crystal & method & remark & E_max(proposed path) − E(adsorbed reactant) [eV] \\
\hline
the reaction RuH(PF2)2* → Ru(PF2)2* + H* on Ru(0001) & RPBE//rev-vdW-DF2 & no saddle, as the path falls straight to the products; the top lies below the separated reactants or products & -0.02 \\
NO* → N* + O* on Mo(110) & RPBE//rev-vdW-DF2 & no saddle was found on the path & 0.00 \\
the reaction SiFN(CH3)2* → N(CH3)2* + SiF* on Si-terminated hexagonal MoSi2(10-11) & r²SCAN+rVV10//rev-vdW-DF2 & the same calculation in rev-vdW-DF2 missed its lab check; no saddle was found on the path & 0.55 \\